Computed values

r²SCAN gives zincblende tin carbide a density ρ of 6.736 g/cm^3, an average nearest-neighbor distance ⟨dNN⟩ of 2.187 Å, an average distance d_avg from C to the 4 nearest atoms of 2.187 Å and an average distance d_avg from Sn to the 4 nearest atoms of 2.187 Å.

r²SCAN gives MgScZr2N (P4/mmm) a density ρ of 4.816 g/cm^3, an average nearest-neighbor distance ⟨dNN⟩ of 2.437 Å, a length of lattice vector a of 4.521 Å, a unit-cell parameter c of 4.482 Å and a ⟨dNN⟩ (Zr site, 2-fold coordination) of 2.261 Å.

r²SCAN gives SrGeF (R-3m) a density ρ of 4.760 g/cm^3, an average nearest-neighbor distance ⟨dNN⟩ of 2.518 Å, a length of lattice vector a of 4.086 Å, a unit-cell parameter c of 25.95 Å and an average Ge-site bond length (first coordination sphere) of 2.565 Å.

r²SCAN predicts that Cu2IrTa (I4/mmm) has a density ρ of 15.07 g/cm^3, an average nearest-neighbor distance ⟨dNN⟩ of 2.646 Å, a length of lattice vector a of 3.742 Å, a unit-cell parameter c of 7.872 Å and a ⟨dNN⟩ (Ir site, 12-fold coordination) of 2.692 Å.